Simulation summary

Crystal; Symmetry; Theory; Remark; Result; measured
potassium aluminum hydride; P4_2/nmc; HSE06; -; calculated VBM–CBM gap 5.7 eV; -
RhTe3; Pnnm; r2SCAN+rVV10; -; "crystallographic density Dx 7.83 g cm⁻³; cohesive energy per atom 3.71 eV per atom; total density of states (TDOS) at EF 0.061 per eV per atom"; -
SbPoCl; P63mc; r2SCAN+rVV10; -; volume per atom 32 Å³ per atom; -
Th3SbO6; R3m; HSE06; -; calculated VBM–CBM gap 1.5 eV; -
Li2BeGeO4; Pc; PBE; -; "crystallographic density Dx 3.43 g cm⁻³; energy relative to competing phases -24 meV per atom; cohesive energy per atom 5.08 eV per atom"; -
Pt2GeS6; P-31m; HSE06+D3; -; volume per atom 18 Å³ per atom; -
K2GeF6; Fm-3m; HSE06; -; E_f -2.9 eV per atom; K2GeF6 (P-3m1): formation enthalpy = -2603 kJ/mol (298 K)
Lu5CuPb3; P6_3/mcm; r2SCAN; -; volume per atom 25 Å³ per atom; -
HAsOBr2; P-1; r2SCAN+D4; -; E_f -0.8 eV per atom; -
Ac3AgSnS7; P2_1; HSE06; -; E_f -1.6 eV per atom; -
WAlGe; I4mm; PBE; -; "crystallographic density Dx 10.24 g cm⁻³; cohesive energy per atom 5.22 eV per atom; total density of states (TDOS) at EF 0.50 per eV per atom"; -
Rb6As2Te7; P-1; r2SCAN+rVV10; -; E_f -0.8 eV per atom; -
EuGaSnH; P3m1; r2SCAN; the magnetic order is undecided; "max. atomic moment 6.74 μ_B; magnetic polarization J 0.97 T; magnitude of the spin polarisation P at the Fermi energy 100 %; magnetic energy difference ΔE = E_other − EFM (lowest-energy other order) 3 meV per magnetic atom"; -
RbBaCuC4; R3m; HSE06; -; "calculated minimum direct energy gap 4.28 eV; crystallographic density Dx 3.07 g cm⁻³; energy relative to competing phases 368 meV per atom"; -
rubidium hydrogen selenide; P4/nmm; HSE06; -; calculated minimum direct energy gap 3.54 eV; -
BaH(BH4); Pmmn; HSE06; -; calculated VBM–CBM gap 4.2 eV; -